r2SCAN molecular dynamics run on Si(111), with one H on each top Si atom, then modified (H replaced by Br: 5.2 per nm²), recoil ejection of Br from the surface, kick along the outward normal to the Br atom, which has 1 Br-Si bond to the surface and is outermost, 1.15 nm² cell at 0 K, one trajectory after a recoil of 4.904 eV finished: E_kin,⊥ of the Br atom at 16.19 fs = 3.99 eV, E_kin,⊥ of the Br atom at 33.79 fs = 2.83 eV, E_kin,⊥ of the Br atom at 53.59 fs = 1.87 eV, E_kin,⊥ of the Br atom at 82.19 fs = 1.04 eV, E_kin,⊥ of the Br atom at 115.19 fs = 0.74 eV
r2SCAN molecular dynamics run on initially bare monoclinic HfO2(-111), then modified (O replaced by 2 Br: 3.1 per nm²), recoil ejection of Br from the surface, kick along the outward normal to the Br atom, which has 1 Br-Hf bond to the surface and is outermost, 1.31 nm² cell at 0 K, one trajectory after a recoil of 4.961 eV (remark: the fragment may still share charge with the slab where its flight was stopped) finished: E_kin,⊥ of the Br atom at 15.94 fs = 4.27 eV, E_kin,⊥ of the Br atom at 33.5 fs = 3.36 eV, E_kin,⊥ of the Br atom at 51.5 fs = 2.71 eV, E_kin,⊥ of the Br atom at 72.5 fs = 2.22 eV, E_kin,⊥ of the Br atom at 93.49 fs = 1.92 eV